1. orthorhombic Ca3AsN: r2SCAN+rVV10 net magnetization 0.0 μB/atom
2. LiCrS2 in P-3m1: r2SCAN+rVV10 theoretical density 3.30 g/cc, energy relative to competing phases -81 meV per atom, crystal binding energy relative to isolated atoms 4.19 eV atom⁻¹; vs experimental value: density = 3.26 g/cm³ (ordered NiAs type, X-ray density, X-ray diffraction)